{"compound": "reaction Mo((CH3)3CN)2(N(CH3)2)2* → Mo((CH3)3CN)(N(CH3)2)2* + (CH3)3CN* on Mo(110) precovered with 4.6 O per nm²", "system": "1.75 nm² of surface per periodic cell", "method": "harmonic transition-state theory on rev-vdW-DF2", "remark": "this method missed its lab check on clean surfaces' barriers; may be too fast, as any rise to the separated fragments isn't counted", "log10 of the forward rate constant in s⁻¹ (200 °C)": 7.5, "log10 of the forward rate constant in s⁻¹ (300 °C)": 8.5, "log10 of the forward rate constant in s⁻¹ (400 °C)": 9.2, "log10 of the reaction probability per collision from the gas (300 °C, if the layer doesn't block it)": 0.0}
{"compound": "low-density a-InGaZnO4 (ρ = 5.53 g/cm³)", "system": "H atom (of a hydroxyl; nearest O at 0.978 and 1.75 Å; its O has In at 2.12 Å (which has 6 O), In at 2.23 Å (5 O), In at 2.58 Å (5 O)) at interstitial H (charge -1; as a hydroxyl; nearest metals Ga at 2.4 Å, In at 2.6 Å, In at 2.7 Å, Ga at 2.7 Å and Ga at 2.9 Å)", "method": "HSE06 on r²SCAN geometries", "remark": "such values missed their lab check, which had only other elements; a learned potential made the glass; metals trap two of the electrons, and in HSE06 such forms are almost never as stable as charge +1", "quadrupole coupling C_Q of ²H [MHz]": 0.247, "field-gradient asymmetry η": 0.10}
{"compound": "the gas-phase ion-pair formation e⁻ + AlCl2(NHMe) → AlCl(NHMe)⁺ + Cl⁻ + e⁻", "method": "B2GP-PLYP-D3(BJ)//ωB97X-D3(BJ)", "remark": "not checked against measurements", "thermochemical threshold energy at 0 K [eV]": 8.68}
{"compound": "sulfur atom bound to the bare cobalt(0001) surface", "system": "adsorbate loading of 1.19 per nm²", "method": "vdW-DF2", "shortest bond from adsorbate S to surface Co [Å]": 2.24}